DFT results

## F/β-Mo2N(001) (atomic adlayer, Mo/N-terminated substrate), A = 1.08 nm²
rev-vdW-DF2 results
remark: not checked against measurements; the surface itself rearranges; may be far too high, as forms that rebuild the surface were set aside
adsorbate formation energy averaged over the layer, 22.2 nm⁻², with the chemical potential set by F2(g): -2.51 eV